Calculated properties

Q: What does GGA-PBEsol give for rhombohedral Cd3BeSeTe3 (space group R3m)?
A: The formation energy is -0.38 eV/atom.